First-principles data

Formula  Space group  Functional  Sommerfeld constant γ from r2SCAN [mJ/(mol K²)]
trigonal RhGe$_{4}$  P3$_{1}$21  r2SCAN with the coupling to phonons  5.82
spinel nickel cobalt sulfide  -  r2SCAN with the coupling to phonons  10.37